tetragonal TaRhCu2 (space group I-4m2) by r2SCAN meta-GGA -> Rh–Cu nearest-neighbor distance 2.66 Å, Ta–Cu nearest-neighbor distance 2.66 Å
green phase Y-211 by r2SCAN+U -> Cu–O nearest-neighbor distance 1.98 Å, Y–O nearest-neighbor distance 2.27 Å, Ba–O nearest-neighbor distance 2.61 Å
trigonal Rh2Ga2Ge (space group P-3m1) by r2SCAN meta-GGA -> Rh–Ge nearest-neighbor distance 2.51 Å, Rh–Ga nearest-neighbor distance 2.52 Å
La2AgCuO2S2 (space group P-4m2) by r2SCAN meta-GGA -> La–O nearest-neighbor distance 2.37 Å, Ag–S nearest-neighbor distance 2.55 Å, Cu–S nearest-neighbor distance 2.55 Å
Sc2OSe2 (space group Ibam) by r2SCAN meta-GGA -> Sc–O nearest-neighbor distance 2.13 Å, Sc–Se nearest-neighbor distance 2.65 Å
tetragonal Sc5AgAu4 (space group P4/mmm) by r2SCAN meta-GGA -> Sc–Au nearest-neighbor distance 2.91 Å, Sc–Ag nearest-neighbor distance 2.96 Å
monoclinic Mg3ZrTi2N6 (space group C2/m) by r2SCAN meta-GGA -> Ti–N nearest-neighbor distance 2.10 Å, Mg–N nearest-neighbor distance 2.17 Å, Zr–N nearest-neighbor distance 2.18 Å
monoclinic CuZnGe2O6 (space group C2/c) by r2SCAN+U -> Ge–O nearest-neighbor distance 1.72 Å, Zn–O nearest-neighbor distance 1.93 Å, Cu–O nearest-neighbor distance 1.94 Å
trigonal Ca(OH)Cl (calcium chloride hydroxide) (space group P3m1) by r2SCAN+rVV10 -> O–H nearest-neighbor distance 0.97 Å, Ca–O nearest-neighbor distance 2.32 Å, H–Cl nearest-neighbor distance 2.71 Å
monoclinic Ba5PbS6 (space group C2/m) by r2SCAN+rVV10 -> Pb–S nearest-neighbor distance 3.10 Å, Ba–S nearest-neighbor distance 3.15 Å
monoclinic YbReN3 (space group C2/c) by r2SCAN meta-GGA -> Re–N nearest-neighbor distance 1.75 Å, Yb–N nearest-neighbor distance 2.27 Å
orthorhombic BaPd2P (space group Cmmm) by r2SCAN meta-GGA -> Pd–P nearest-neighbor distance 2.41 Å, Ba–Pd nearest-neighbor distance 3.24 Å
Ag3Sc3ZrSe8 (space group R-3m) by r2SCAN meta-GGA -> Sc–Se nearest-neighbor distance 2.72 Å, Zr–Se nearest-neighbor distance 2.72 Å, Ag–Se nearest-neighbor distance 2.87 Å
hexagonal NbPtSi (space group P-62m) by r2SCAN meta-GGA -> Pt–Si nearest-neighbor distance 2.39 Å, Nb–Si nearest-neighbor distance 2.61 Å
triclinic C16H19NO3 (space group P-1) by r2SCAN+rVV10 -> H–O nearest-neighbor distance 0.99 Å, C–H nearest-neighbor distance 1.08 Å, C–O nearest-neighbor distance 1.21 Å, nearest-neighbour C–C distance 1.34 Å, C–N nearest-neighbor distance 1.44 Å
monoclinic Ti6ZnAl3 (space group P21/m) by r2SCAN meta-GGA -> Ti–Al nearest-neighbor distance 2.77 Å, Ti–Zn nearest-neighbor distance 2.77 Å, nearest-neighbour Ti–Ti distance 2.78 Å, nearest-neighbour Al–Al distance 2.81 Å
Cs2UI4Cl2 (space group C2/m) by r2SCAN+U -> U–Cl nearest-neighbor distance 2.58 Å, U–I nearest-neighbor distance 3.05 Å, Cs–Cl nearest-neighbor distance 3.66 Å
Pt7ZnGe2 (space group I4/mmm) by r2SCAN meta-GGA -> Pt–Ge nearest-neighbor distance 2.50 Å, nearest-neighbour Pt–Pt distance 2.78 Å, Pt–Zn nearest-neighbor distance 2.78 Å
cubic MoZn2 (space group Fd-3m) by r2SCAN meta-GGA -> nearest-neighbour Zn–Zn distance 2.44 Å, Mo–Zn nearest-neighbor distance 2.86 Å
MoPdP2 (space group P63/mmc) by r2SCAN meta-GGA -> Mo–P nearest-neighbor distance 2.45 Å, Pd–P nearest-neighbor distance 2.49 Å
ZnV4(PO4)6 (space group P-1) by r2SCAN+U -> P–O nearest-neighbor distance 1.48 Å, V–O nearest-neighbor distance 1.81 Å, Zn–O nearest-neighbor distance 2.01 Å
tetragonal RbBiCu2F8 (space group I422) by r2SCAN+U -> Cu–F nearest-neighbor distance 1.89 Å, Bi–F nearest-neighbor distance 2.36 Å, Rb–F nearest-neighbor distance 2.76 Å
orthorhombic Sr3Ga2SnSi (space group Imm2) by r2SCAN meta-GGA -> nearest-neighbour Ga–Ga distance 2.43 Å, Ga–Si nearest-neighbor distance 2.55 Å, Ga–Sn nearest-neighbor distance 2.67 Å, Sr–Ga nearest-neighbor distance 3.26 Å, Sr–Sn nearest-neighbor distance 3.37 Å
orthorhombic Ba2Ag3Al5 (space group Ibam) by r2SCAN meta-GGA -> Ag–Al nearest-neighbor distance 2.68 Å, nearest-neighbour Al–Al distance 2.71 Å, Ba–Ag nearest-neighbor distance 3.45 Å
hexagonal SrCaSn (space group P-62m) by r2SCAN meta-GGA -> Ca–Sn nearest-neighbor distance 3.22 Å, Sr–Sn nearest-neighbor distance 3.57 Å
tetragonal NiCuGa4 (space group I4/mcm) by r2SCAN meta-GGA -> Ni–Cu nearest-neighbor distance 2.47 Å, Ni–Ga nearest-neighbor distance 2.50 Å
Ca3GaN3 (space group R3m) by r2SCAN meta-GGA -> Ga–N nearest-neighbor distance 1.89 Å, Ca–N nearest-neighbor distance 2.31 Å
monoclinic KAm(NH2)4 (space group C2/c) by r2SCAN meta-GGA -> N–H nearest-neighbor distance 1.02 Å, Am–N nearest-neighbor distance 2.42 Å, K–N nearest-neighbor distance 2.87 Å
monoclinic Co2VSe4 (space group Cm) by r2SCAN meta-GGA -> Co–Se nearest-neighbor distance 2.37 Å, V–Se nearest-neighbor distance 2.38 Å
Ni3InAl2 (space group P4/mmm) by r2SCAN meta-GGA -> Ni–Al nearest-neighbor distance 2.45 Å, Ni–In nearest-neighbor distance 2.73 Å
rhombohedral Na4UHf3S8 (space group R-3m) by r2SCAN meta-GGA -> Hf–S nearest-neighbor distance 2.60 Å, U–S nearest-neighbor distance 2.73 Å, Na–S nearest-neighbor distance 2.75 Å
hexagonal FeRh3 (space group P63/mmc) by r2SCAN meta-GGA -> Fe–Rh nearest-neighbor distance 2.65 Å